Within HISS, keutschite (AgCu2AsS4) is found to have a calculated band-gap energy of 2.20 eV.
Al4GaPAs4 (R3m) was studied in PET-MAD-S 1.6 (machine-learned potential), where its V/N equals 22.4 Å³ per atom.
KAgTe (P4/nmm, no. 129) was studied in PET-OMAD-S (machine-learned potential), where its lowest zone-center optical phonon frequency (negative if imaginary) equals 24.98 cm-1.
Hf2Ga (I4/mmm, no. 139) was studied in PET-OMAD-S (machine-learned potential), where its formation energy per atom equals -0.33 eV/atom.
Sc2SbAsSe6 (Pm, no. 6) was studied in PBEsol, where its compression modulus equals 35 GPa.
Ba2RuTlO6 (Fm-3m) was studied in r2SCAN (remark: not the ground state), where its max. atomic spin moment ms equals 1.777 Bohr magnetons.
Within PBEsol, IrIn6 (P4/mmm) (remark: doubtful) is found to have a DOS within ~0.2 eV of EF of 0.473 states/eV per atom.
Heusler FeCo2Ge (under uniaxial strain of +2.4% in the [110] direction) was studied in PBEsol (remark: without LO-TO splitting), where its top zone-centre optical mode equals 259 cm-1.